adsorbed B atom on Cu(111) was studied in rev-vdW-DF2, where its smallest bond length between B of the adsorbate and Cu of the surface equals 1.88 Å.
Within LDA, the polar Pca2₁ phase of Hf0.5Zr0.5O2 with 6.25 cat.% La and compensating vacancies on 1.56% of O sites (biaxially strained (+2%) (111) film, one Hf15Zr15La2O63 special quasi-random supercell, monodomain state, direction 1 the long axis and direction 3 the polar axis, with P measured from fluorite) (remark: not checked against measurements) is found to have an elastic constant C11 of 324 GPa, an elastic constant C22 of 356 GPa, an elastic constant C33 of 355 GPa, an elastic constant C23 of 118 GPa, an elastic constant C13 of 101 GPa and an elastic constant C12 of 122 GPa.
Within r2SCAN, a Ga atom (bonded to 4 O at 1.83 to 1.89 Å) in amorphous multicomponent oxide with In, Ga and Zn cations in a mole ratio of 1:1:2 (no defects, quench #2) (remark: such values missed their lab check; a learned potential made the glass) is found to have a gallium-71 quadrupolar coupling C_Q of 10.2 MHz and a η_Q of 0.54.
Within rev-vdW-DF2, hexagonal tantalum disilicide (remark: not checked against measurements) is found to have a G_f at 200 °C (harmonic phonon calculation) of -0.428 eV atom⁻¹, a G_f at 300 °C (harmonic phonon calculation) of -0.426 eV atom⁻¹ and a G_f at 400 °C (harmonic phonon calculation) of -0.423 eV atom⁻¹.
Within r2SCAN, a Ga atom (bonded to 4 O; 2.80 Å from the defect) at interstitial H (charge +1; as a hydroxyl; nearest metals Zn at 2.4 Å, Zn at 2.5 Å, Zn at 2.5 Å, Zn at 2.6 Å and Zn at 2.6 Å) in amorphous Ga-Zn-O with Ga:Zn = 1:5 (remark: such values missed their lab check; a learned potential made the glass) is found to have a gallium-71 quadrupolar coupling C_Q of 8.8 MHz and a η_Q of 0.89.
Within B2GP-PLYP-D3(BJ)//ωB97X-D3(BJ), the gas-phase dissociation SiH2Et → SiH2 + C2H5 (remark: not checked against measurements) is found to have a 0 K bond dissociation energy of 2.62 eV.
Within r2SCAN, an O atom (bonded to 1 Ga and 2 Zn at 1.84 to 1.92 Å) in a-InGaZnO4 obtained at a quenching rate of 270 K ps⁻¹ (no defects, quench #2) (remark: such values missed their lab check; a learned potential made the glass) is found to have a ¹⁷O C_Q of 4.93 MHz and a η_Q of 0.69.
Within r2SCAN+rVV10, a zero-bias junction of w-Al0.67Sc0.33N(0001) with N-terminated TiN(111) on both sides (8 cation planes in the film, cation-ordered with zigzag chains of the minority species, lattice mismatch taken up by straining the rock-salt TiN, sharp-interface monodomain model) (remark: not checked against measurements) is found to have a mean out-of-plane polar cation–anion off-centring in the bulk material of 0.50 Å.